DFT (r2SCAN) predicts that Ce3CdAlS7 (#173) has a separation of the two highest valence bands in the VBM spin channel of 0.00 eV and an energy separation between the spin-up and spin-down valence-band maxima of 1.27 eV.
As measured, MnSnF6 (LiSbF6 type, R-3) has a density of 3.98 g/cm³ (pycnometry). r²SCAN+U gives MnSnF6 (#225) a D_calc of 3.54 g/cm^3.
DFT (r2SCAN) gives Ti5Mn4Co (#123) a magnetization of 0.20 T and a spin polarization at the Fermi level of -74 %.
DFT (r2SCAN) predicts that ScRu2Si (#123) has an ε′(633 nm) of 8.8 and an imaginary relative permittivity (2nk) at 633 nm of 12.
DFT (r2SCAN) predicts that Mg2NiAl3 (#194) has a width of the photon-energy range with hyperbolic dispersion of 0.00 eV and a mean ε2 over 800–2500 nm (interband only, no Drude term) of 45.
DFT (r2SCAN) gives CeGaSe2 (#11) an effective mass of electrons of 8.70 m₀.
DFT (r2SCAN) gives rhombohedral BaBiO3 (R-3) a m_h* (ab plane) of 0.66 m₀ and a c-axis hole effective mass of 0.71 m₀.
r²SCAN+rVV10 predicts that AlSiPo (#166) has a m_h* (ab plane) of 0.94 m₀ and a c-axis hole effective mass of 0.13 m₀.